crystal  symmetry  system  observed  theory  remark  result
CoAu5Al2Bi2  P3m1  -  -  DFT-PBEsol  -  V/N 20.4 Å³ per atom
Fe4B3  C2/c  +4.5% shear strain between [001] and [010]  -  DFT-PBEsol  -  N(E) within ~0.4 eV of EF 0.691 states/eV per atom; spin polarization around the Fermi energy -30.97 %; maximum local spin moment 1.715 μ_B; ΔE vs. the undeformed cell 6.670 meV atom⁻¹; shear stress σs 5.693 GPa
ZrB12 (zirconium dodecaboride)  #225  +2.4% biaxial strain in the (111) plane  -  OFR2  -  N(E) within ~0.4 eV of EF 0.105 states/eV per atom; ΔE vs. the undeformed cell 16.09 meV atom⁻¹; mean in-plane stress σ∥ (positive = tensile) 13.47 GPa
ZrHg2Sb  #119  -0.8% biaxial strain in the (001) plane  -  DFT-r2SCAN  -  V/N 22.3 Å³ per atom
TaVGe  #139  -  -  OFR2  -  N(E) within ~0.2 eV of EF 0.602 states/eV per atom
HfZrPt2Pd4  #123  -  -  DFT-PBEsol  without LO-TO splitting  top zone-centre optical mode 204 cm^-1
Cr3FeCo4  P21/m  -  -  MEAM (force field)  -  transverse acoustic velocity vT in polycrystalline form 2.363 km/s; Debye characteristic temperature from elastic data 353.7 K
WPt5  #123  -  -  MACE-MPA-0 (machine-learned potential)  -  V/N 15.7 Å³ per atom
NiTe2 (nickel ditelluride)  #205  -  a = 6.374 Å (pyrite, synthesized under high pressure); NiTe2 (CdI2 type, P-3m1): density 7.73 g/cm³  DFT-r2SCAN  -  D_calc 7.965 g/cm³; mean distance to the closest neighbouring atom 2.638 Å; a 6.397 Å; average distance from the Ni site to its 6 nearest neighbors 2.638 Å
TaPt3  #221  +2% biaxial strain in the (110) plane  -  DFT-r2SCAN  doubtful  ΔE vs. the undeformed cell 13.95 meV atom⁻¹
Ga3TiSn2N2  #156  -  -  DFT-HSE06  -  V/N 20.8 Å³ per atom
LaHBrI  #156  -  -  vdW-DF-C09  -  theoretical bandgap energy 3.04 eV